When bismuth ruthenium oxide (BiRuO₄) (P-1) is calculated with r2SCAN meta-GGA, the mean atomic volume is 12.6 A^3/atom. We ran evGW0 from r2SCAN on ordered Mg₀.₂₅Cd₀.₇₅S (P-43m) and found that its minimum direct band gap (evGW0) is 3.27 eV. When a neutral vacancy on the selenium sublattice in calcium bismuth selenide (Ca₂Bi₂Se₅) (P-3m1) (μ_Se at the Se-rich limit) is calculated with HSE06+D3, the E_form is 2.32 eV. When the (112) face of silver cadmium gallium oxide (AgCd₂GaO₄) (I-42m) is calculated with r2SCAN meta-GGA, the specific surface energy is 0.95 J/m². When Cd11Zn4PtTe16 (I-42m) is calculated with HSEsol, the magnetic moment per atom is 0.00 Bohr magnetons per atom. As measured, TiB2 (P6/mmm) has a work function of 4.1 eV (298 K). When the (10-12) face of AlB2-type titanium diboride is calculated with r2SCAN meta-GGA, the workfunction is 4.06 eV. When lanthanum aluminum germanide (La₂AlGe) (Amm2) is calculated with r2SCAN meta-GGA, the mean atomic volume is 28.2 A^3/atom. We ran r2SCAN+rVV10 on the (110) surface of Zn3BeTe4 (I-42m) and found that its specific surface energy is 0.47 J/m².